Simulation summary

Task: estimate the PET-OMat-S (machine-learned potential) result for tetragonal W<sub>2</sub>Ca<sub>3</sub>N<sub>6</sub> [I4/mmm] (remark: without LO-TO splitting).
Answer: highest-frequency Γ mode without LO–TO splitting 899 1/cm

Q: What does PET-MAD-S 1.6+D3(BJ) (machine-learned potential) give for C9H8INO2S [P-1] (remark: without LO-TO splitting)?
A: The highest-frequency Γ mode without LO–TO splitting is 3131 1/cm.

Task: estimate the DFT-PBEsol result for orthorhombic InIrCa [Pnma] (remark: without LO-TO splitting).
Answer: highest-frequency Γ mode without LO–TO splitting 207 1/cm

Q: What does DFT-PBEsol give for monoclinic Sn<sub>4</sub>Ag<sub>2</sub>Co [C2/m] (remark: without LO-TO splitting)?
A: The highest-frequency Γ mode without LO–TO splitting is 245 1/cm.